First-principles data

Compound & Space group & Case & Theory & Remark & Result \\
\hline
YPSe$_{3}$S & P$\bar{1}$ & interstitial H atom (H$_{\mathrm{i}}$) & DD-RSH-CAM & - & transition level above valence band (+1/-1) 1.90 eV; transition level below conduction band (+1/-1) 0.69 eV \\
ZnCd$_{3}$S$_{4}$ & P$\bar{4}$3m & S on the Cd site (SCd) & r2SCAN with HSE06 band edges & further charges may be stable & transition level above valence band (+2/+1) 0.16 eV; transition level below conduction band (+2/+1) 2.17 eV; transition level above valence band (+1/0) 0.79 eV; transition level below conduction band (+1/0) 1.54 eV; transition level above valence band (0/-2) 1.84 eV; transition level below conduction band (0/-2) 0.50 eV \\
α-Ga4GeO8 & C2/m & - & r2SCAN & - & energy above hull 1 meV/atom; cohesive energy 4.94 eV/atom; density 5.65 g/cm³ \\
Ga$_{3}$Co$_{13}$(111) surface & Amm2 & outermost layer Co$_{7}$Ga, subsurface Co$_{6}$Ga$_{2}$ and, on the other side, outermost layer Co$_{6}$Ga$_{2}$, subsurface Co$_{7}$Ga & r2SCAN & - & mean surface energy 1.93 J/m²; mean tensile surface stress averaged over directions 3.5 N/m \\
ZnBaOS(010) surface & Cmcm & outermost layer S, subsurface Ba & r2SCAN & - & surface energy 0.51 J/m2 \\
ZnO & - & Ag–N complex (AgZn–NO) & r2SCAN & - & transition level above valence band (+3/+2) -0.45 eV; transition level above valence band (+2/0) -0.18 eV; transition level above valence band (0/-1) 0.66 eV \\
β-V2O5 & P21/m & N on O's site, site 2e at 0.44 0.25 0.32 & r2SCAN+rVV10 with HSE06 band edges & further charges may be stable & emission width at 300 K (hole capture at charge -1) 0.53 eV \\
HfO2 & Pca21 & Ti on Hf's site next to a vacancy of O & HSE06 & shallow levels aren't counted & highest stable charge 2 e; lowest stable charge -4 e \\
AlNa$_{3}$H$_{6}$(010) surface & P2$_{1}$/c & outermost layer H, subsurface H and NaH & r2SCAN & - & surface energy 0.48 J/m2 \\
SrGeWO$_{6}$(11$\bar{2}$2) surface & P312 & outermost layer half a plane of O, subsurface O, half a plane of O and SrGeW & r2SCAN & - & filled surface states above valence top 0.75 eV; tensile surface stress averaged over directions 0.8 N/m \\
Ru2TiSi & Fm-3m & (111) surface, ending in Ru over Si, from the bulk band edges & r2SCAN & - & ionization potential 3.81 eV \\
wurtzite GaN & P63mc & C on Ga's site, in the growth that favours it most & r2SCAN with HSE06 band edges & further charges may be stable & formation energy with Fermi level at valence band top (charge +1) 2.54 eV; formation energy with Fermi level at valence band top (charge 0) 5.71 eV; formation energy with Fermi level at valence band top (charge -1) 9.58 eV \\